Calculated properties

When MnF₂ (manganese fluoride) [Pbcn] is calculated with r2SCAN+U, the largest altermagnetic splitting is 0.20 eV, the mean altermagnetic splitting is 0.029 eV and the lead of the best altermagnetic order over the best other is 5.5 meV per magnetic atom.
When CsFeSeF [Ima2] is calculated with r2SCAN, the largest altermagnetic splitting is 0.06 eV, the mean altermagnetic splitting is 0.017 eV and the lead of the best altermagnetic order over the best other is 8.8 meV per magnetic atom.
When the Li-Mn-Ag-Bi compound Li₃MnAgBi₂ [I2₁2₁2₁] is calculated with r2SCAN+rVV10, the largest altermagnetic splitting is 0.28 eV, the mean altermagnetic splitting is 0.057 eV and the lead of the best altermagnetic order over the best other is 13.1 meV per magnetic atom.
We ran r2SCAN+rVV10 on LiMnSb (lithium manganese antimonide) [P4₂22] and found that its largest altermagnetic splitting is 0.29 eV, its mean altermagnetic splitting is 0.034 eV and its lead of the best altermagnetic order over the best other is 12.4 meV per magnetic atom.